Computed values

Measurements on unstrained WSnO4 (β, cubic, P213) find a band gap of 2.6 eV. With GGA-PBEsol, we obtain for orthorhombic WSnO4 (-1% biaxial strain in the (100) plane) a calculated direct gap Eg,dir of 0.958 eV.

Calculations on Ga2AlAs3 [P3m1] with GGA-PBE yield a calculated direct gap Eg,dir of 0.918 eV.

With HSE06@PBE, we obtain for In2GaP3 [P3m1] (+1.5% uniaxial strain along [0001], other dimensions held) a calculated direct gap Eg,dir of 1.231 eV.

With HSE06, we obtain for NaBiZr2O6 [P4mm] a calculated direct gap Eg,dir of 4.145 eV.

With GGA-PBEsol, we obtain for Mg2GeSiN4 [Pc] (+1.5% shear strain between [100] and [010]) a calculated direct gap Eg,dir of 3.616 eV.

Calculations on CdZnS2 [P-4m2] with rSCAN yield a calculated direct gap Eg,dir of 1.873 eV.

Experiment gives unstrained HfO2 (phase not stated) a smallest direct gap of 5.9 eV. With GW (G0W0 from PBEsol), we obtain for anatase hafnium oxide [I41/amd] (+1% biaxial strain in the (001) plane) a calculated direct gap Eg,dir of 6.613 eV.

In the lab, GaP (F-43m) shows a smallest direct gap of 2.88 eV. Calculations on 3C-gallium phosphide with SCAN yield a calculated direct gap Eg,dir of 2.215 eV.

In the lab, BiSCl (SbSI type, Pnma) at ambient pressure shows a band gap of 1.89 eV. Calculations on demicheleite-(Cl) (bismuth sulfochloride) [Pnma] (at 3 GPa) with r2SCAN+D3(BJ) yield a calculated direct gap Eg,dir of 2.129 eV.

Calculations on Zr3Si3N8 [Imm2] with HSE03 yield a calculated direct gap Eg,dir of 2.092 eV.

Calculations on Ba3B2As4 [P212121] with LDA yield a calculated direct gap Eg,dir of 1.330 eV.

With GGA-PBEsol, we obtain for SrMgSe2 [R-3m] (-1.5% biaxial strain in the (0001) plane) a calculated direct gap Eg,dir of 2.384 eV.

Calculations on WMoO4 [P-6m2] (-1% biaxial strain in the (0001) plane) with HSEsol yield a calculated direct gap Eg,dir of 2.148 eV.

Calculations on LuAlSi2O7 [C2/c] with GGA-PBEsol yield a calculated direct gap Eg,dir of 4.304 eV.

With HSE06, we obtain for a 2D sheet of SnSSe (+2.4% biaxial strain in its plane) a calculated direct gap Eg,dir of 2.206 eV.

Calculations on InB5As6 [Cm] with r²SCAN yield a calculated direct gap Eg,dir of 1.272 eV.